DFT results

Al(acac)I2 adsorbate on Al-terminated Ni2Al3(10-11), acac: acetylacetonate
functional: rev-vdW-DF2
remark: some starts fell apart, so it may be short-lived
shortest adsorbate-to-substrate C–Al bond distance: 2.21 angstrom
shortest adsorbate-to-substrate O–Al bond distance: 1.92 angstrom
shortest adsorbate-to-substrate I–Al bond distance: 2.94 angstrom
longest intra-adsorbate C-C bond length: 1.51 angstrom
maximum Al–O bond distance in the adsorbate: 1.82 angstrom
maximum C–O bond distance in the adsorbate: 1.49 angstrom